crystal; system; theory; remark; result
aqueous Sc(OH)F(H2O)-NHSc(OH)2(H2O) + HF2⁻ reaction (Sc–N cleavage, ScN cluster model); 3 further explicit waters, etchant at 1 mol/L, a path on which the metal first binds the new group; ωB97M-V/SMD//B3LYP-D4; "this method missed its lab check; the change with temperature is unreliable; the metal has fewer neighbors than in many solids, so may react far more easily than its film; the metal may hold too few waters; ωB97M-V's barriers on metals are below measured ones; forms with a further bridge, which can be much lower, were left out"; "maximum Gibbs energy rise from the reactants or any minimum to a later transition state at 80 °C 49.6 kJ mol⁻¹; base-10 logarithm of the per-bond Eyring rate in s⁻¹ at 80 °C and an etchant concentration of 1 mol L⁻¹ 5.5"
Ge(SiH3)3-H cluster modelling SiGe, with its Ge-H bond oxidized by H2O2 + NH3 in aqueous solution; 3 further explicit waters, etchant at 1 mol/L, its parts already together, one-step oxidation; ωB97M-V/SMD//B3LYP-D4; "this method missed its lab check; the change with temperature is unreliable; B3LYP-D4 and ωB97M-V disagree, so the saddle may be misplaced; probably too high, as this functional overestimates saddles with a long O-O bond; ωB97M-V's barriers for Ge and SiGe are far above those from measured etch rates"; "maximum Gibbs energy rise from the reactants or any minimum to a later transition state at 80 °C 162.0 kJ mol⁻¹; log10 of the pseudo-first-order Eyring rate constant per bond in s⁻¹ at 80 °C and 1 mol/L preassociated etchant -11.1"
aqueous cleavage of the Hf-O bond of Hf(OH)3-OAl(OH)2(H2O) (a cluster model of doped or mixed HfO2) by water; 3 further explicit waters, in pure water, hydrolysis; ωB97M-V/SMD//B3LYP-D4; "this method missed its lab check; the change with temperature is unreliable; the metal has fewer neighbors than in many solids, so may react far more easily than its film; the metal may hold too few waters; ωB97M-V's barriers on metals are below measured ones; forms with a further bridge, which can be much lower, were left out"; "maximum Gibbs energy rise from the reactants or any minimum to a later transition state at 80 °C 57.3 kJ mol⁻¹; per-bond log10 TST rate (rate in s⁻¹) in water alone at T = 80 °C 4.4; maximum Gibbs energy rise from the reactants or any minimum to a later transition state at 160 °C 60.7 kJ mol⁻¹; per-bond log10 TST rate (rate in s⁻¹) in water alone at T = 160 °C 5.6"
Si–N bond cleavage in the silicon nitride cluster model Si(NH2)F2-NHSiH3 by two HF molecules in aqueous solution; 3 further explicit waters, etchant at 1 mol/L, its parts already together, associative path; ωB97M-V/SMD//B3LYP-D4; "this method missed its lab check; the change with temperature is unreliable; probably overstates the barrier, as another protonated group would leave first; rough, as its top isn't a saddle; ωB97M-V's Si-N barriers are far below those from measured etch rates"; "maximum Gibbs energy rise from the reactants or any minimum to a later transition state at 80 °C 50.2 kJ mol⁻¹; log10 of the pseudo-first-order Eyring rate constant per bond in s⁻¹ at 80 °C and 1 mol/L preassociated etchant 5.4"
aqueous cleavage of the Si-O bond of Si(CH=CH2)(CH3)2-OSiH3 (a cluster model of a silylated oxide or low-k film) by HF; 3 further explicit waters, etchant at 1 mol/L, associative path; ωB97M-V/SMD//B3LYP-D4; "this method missed its lab check; the change with temperature is unreliable"; "maximum Gibbs energy rise from the reactants or any minimum to a later transition state at 80 °C 109.3 kJ mol⁻¹; base-10 logarithm of the per-bond Eyring rate in s⁻¹ at 80 °C and an etchant concentration of 1 mol L⁻¹ -3.3"
acid hydrolysis of the Sc–N bond in the ScN cluster model Sc(OH)2(H2O)-NHSc(OH)2(H2O) by aqueous H3O⁺; 3 further explicit waters, etchant at 1 mol/L, hydrolysis; ωB97M-V/SMD//B3LYP-D4; "this method missed its lab check; the change with temperature is unreliable; the metal has fewer neighbors than in many solids, so may react far more easily than its film; the metal may hold too few waters; ωB97M-V's barriers on metals are below measured ones; forms with a further bridge, which can be much lower, were left out"; "maximum Gibbs energy rise from the reactants or any minimum to a later transition state at 80 °C 57.0 kJ mol⁻¹; base-10 logarithm of the per-bond Eyring rate in s⁻¹ at 80 °C and an etchant concentration of 1 mol L⁻¹ 4.4; maximum Gibbs energy rise from the reactants or any minimum to a later transition state at 160 °C 59.5 kJ mol⁻¹; base-10 logarithm of the per-bond Eyring rate in s⁻¹ at 160 °C and an etchant concentration of 1 mol L⁻¹ 5.8"
reaction in water of the OH⁻ anion with the silicon nitride model compound Si(OH)3-NHSiH3 to break the Si–N bond; 1 further explicit water, etchant at 1 mol/L, associative path; ωB97M-V/SMD//B3LYP-D4; "this method missed its lab check; the change with temperature is unreliable; with so few waters the barrier may be far off; ωB97M-V's Si-N barriers are far below those from measured etch rates"; "maximum Gibbs energy rise from the reactants or any minimum to a later transition state at 80 °C 53.4 kJ mol⁻¹; base-10 logarithm of the per-bond Eyring rate in s⁻¹ at 80 °C and an etchant concentration of 1 mol L⁻¹ 5.0"
aqueous AlCl2(H2O)-OAl(OH)2(H2O) + OH⁻ reaction (Al–O cleavage, Al2O3 cluster model); 3 further explicit waters, etchant at 1 mol/L, hydrolysis; ωB97M-V/SMD//B3LYP-D4; "this method missed its lab check; the change with temperature is unreliable; the metal has fewer neighbors than in many solids, so may react far more easily than its film; the metal may hold too few waters; ωB97M-V's barriers on metals are below measured ones; forms with a further bridge, which can be much lower, were left out"; "maximum Gibbs energy rise from the reactants or any minimum to a later transition state at 80 °C 30.0 kJ mol⁻¹; base-10 logarithm of the per-bond Eyring rate in s⁻¹ at 80 °C and an etchant concentration of 1 mol L⁻¹ 8.4"
the aqueous cleavage of the Si-O bond of SiF3-OSO2OH (a cluster model of SiO2 in sulfuric acid) by water (helped by H3PO4); 3 further explicit waters, etchant at 1 mol/L, associative path; ωB97M-V/SMD//B3LYP-D4; "this method missed its lab check; the change with temperature is unreliable; a lower path may exist"; "maximum Gibbs energy rise from the reactants or any minimum to a later transition state at 80 °C 28.0 kJ mol⁻¹; maximum Gibbs energy rise from the reactants or any minimum to a later transition state at 160 °C 28.1 kJ mol⁻¹"
acid hydrolysis of the In–O bond in the In2O3 cluster model In(OH)2(H2O)-OIn(OH)2(H2O) by aqueous H3O⁺; 3 further explicit waters, etchant at 1 mol/L, hydrolysis; ωB97M-V/SMD//B3LYP-D4; "this method missed its lab check; the change with temperature is unreliable; the metal has fewer neighbors than in many solids, so may react far more easily than its film; the metal may hold too few waters; ωB97M-V's barriers on metals are below measured ones; forms with a further bridge, which can be much lower, were left out"; "maximum Gibbs energy rise from the reactants or any minimum to a later transition state at 80 °C 43.3 kJ mol⁻¹; base-10 logarithm of the per-bond Eyring rate in s⁻¹ at 80 °C and an etchant concentration of 1 mol L⁻¹ 6.5; maximum Gibbs energy rise from the reactants or any minimum to a later transition state at 160 °C 42.7 kJ mol⁻¹; base-10 logarithm of the per-bond Eyring rate in s⁻¹ at 160 °C and an etchant concentration of 1 mol L⁻¹ 7.8"
the aqueous oxidation of the Si-Si bond of SiH2(SiH3)-SiH3 (a cluster model of silicon) by HO2⁻; 2 further explicit waters, etchant at 1 mol/L, multistep oxidation; ωB97M-V/SMD//B3LYP-D4; "this method missed its lab check; the change with temperature is unreliable"; "maximum Gibbs energy rise from the reactants or any minimum to a later transition state at 80 °C 67.3 kJ mol⁻¹; base-10 logarithm of the per-bond Eyring rate in s⁻¹ at 80 °C and an etchant concentration of 1 mol L⁻¹ 2.9"
aqueous GeH3-SiH3 + NH2O⁻ reaction (Ge–Si cleavage, SiGe cluster model); 3 further explicit waters, etchant at 1 mol/L, direct path with no adduct; ωB97M-V/SMD//B3LYP-D4; "this method missed its lab check; the change with temperature is unreliable; ωB97M-V's barriers for Ge and SiGe are far above those from measured etch rates"; "maximum Gibbs energy rise from the reactants or any minimum to a later transition state at 80 °C 127.9 kJ mol⁻¹; base-10 logarithm of the per-bond Eyring rate in s⁻¹ at 80 °C and an etchant concentration of 1 mol L⁻¹ -6.0"